Simulation summary

1. PtZn2O4 (P4_122): r2SCAN meta-GGA volume 11.1 Å³ per atom
2. BiNdNa3 (P4/nmm): BEEF-vdW formation energy -0.27 eV per atom
3. C35H4 (P-1): r²SCAN+rVV10 volume 8.3 Å³ per atom
4. CoKO2 (Pbca): r²SCAN+U+rVV10 bulk modulus 61 GPa